Calculated properties

Task: estimate the ωB97X-D3(BJ) result for the gas-phase protolysis Ru(dmpd)2 + N2H4 → Ru(NH2NH)(dmpd) + Hdmpd (Hdmpd: 2,4-dimethyl-1,3-pentadiene, dmpd: 2,4-dimethylpentadienyl).
Answer: r_Ru–N (new bond in product 1) 1.95 Å, MBO(Ru–N) for the new bond in the first product 1.17, Ru Hirshfeld charge (first product) 0.34 e, r_H–C (new bond in product 2) 1.10 Å and BO_Mayer(H–C) of the new bond in product 2 0.96